Computed values

Q: What does DFT-LDA give for GaO in Immm, No. 71?
A: The calculated direct gap E_g,dir is 1.969 eV.